| formula | case | method | remark | relative energy (polar Pca2_1 film = 0) [meV per formula unit] |
|---|---|---|---|---|
| monoclinic ZrO₂, space group P21/c | in-plane lattice fixed to the polar phase's (101) plane at -1% biaxial strain, most stable orientation of this phase | HSE06 on r²SCAN+rVV10 geometries | not checked against measurements; the monoclinic phase is strongly distorted | 25.9 |
| polar orthorhombic (Pca21) Hf₀.₅Zr₀.₅O₂ with Sr on 3.12% of the cation sites and compensating vacancies on 1.56% of the O sites | on a (111) polar-phase template at -3% epitaxial strain, in its own energetically favored orientation, one Zr₁₆Hf₁₅SrO₆₃ quasirandom configuration | DFT (LDA) | not checked against measurements | -0.2 |
| antipolar orthorhombic (Pbca) Hf0.5Zr0.5O2 with Sn on 6.25% of the cation sites | clamped to the polar phase's (111) plane at +2% biaxial strain, in its own lowest orientation, one quasi-random Hf15Zr15Sn2O64 cell | DFT-r2SCAN | not checked against measurements | 10.5 |
| polar orthorhombic (Pca21) Hf₀.₅Zr₀.₅O₂ with Ca on 6.25% of the cation sites and compensating vacancies on 3.12% of the O sites | on a (111) polar-phase template at +2% epitaxial strain, in its own energetically favored orientation, one Hf₁₅Zr₁₅Ca₂O₆₂ quasirandom configuration | DFT-PBEsol | not checked against measurements | 0.0 |